Computed values

Compound; Space group; Method; Fractional change in magnetic moment per fractional change in volume; Modulus of hydrostatic compression [GPa]
MgFeIr₂ intermetallic; Fm3̄m, No. 225; r2SCAN meta-GGA; 0.35; 210
BaSr4Ca; C2/m; r2SCAN meta-GGA; 0.13; 11.8
calcium copper gallium fluoride (CaCu₂GaF₈); C2/m, No. 12; r2SCAN meta-GGA; -0.02; 71.0
strontium aluminum niobium oxide (Sr₃Al₂NbO₉); P3̄m1, No. 164; r2SCAN meta-GGA; 0.30; 177
Ti₅MoSn₂ intermetallic; I4/mmm, No. 139; r2SCAN meta-GGA; 6.64; 129
BiCu3Mn4O12; Im-3; r2SCAN+U; 0.79; 213
FePt₉In₂ intermetallic; P4/mmm, No. 123; r2SCAN meta-GGA; 0.68; 227
BaSrCa2Au; P4/mmm; r2SCAN meta-GGA; 0.14; 21.5